First-principles data

Calculations on Sc₅IrPt₂In₂ in P4/mbm with r²SCAN yield a Sc 3d electron count per atom (filled states) of 1.8, an occupied Sc 3d band center relative to the Fermi level of -2.41 eV, an Ir 5d electron count per atom (filled states) of 8.1, an occupied Ir 5d band center relative to the Fermi level of -2.99 eV, a Pt 5d electron count per atom (filled states) of 9.0 and an occupied Pt 5d band center relative to the Fermi level of -4.01 eV.